- (001) Au5Pd4Sc surface (P-1), 18.2 Å film: DFT (r2SCAN) mean NN distance 2.758 Å, distance between the top and bottom atomic planes of the slab 17.03 Å, separation of the closest pair of atoms 2.603 Å